Calculations on Hf2TiC2N (space group P-3m1) with DFT (PBEsol) yield a mean atomic volume of 11.2 A^3/atom.
With DFT (PBEsol), we obtain for zinc-blende Si0.5Ge0.5 (at 1.5 GPa) a mh* (harmonic average over directions) of 0.151 m_e.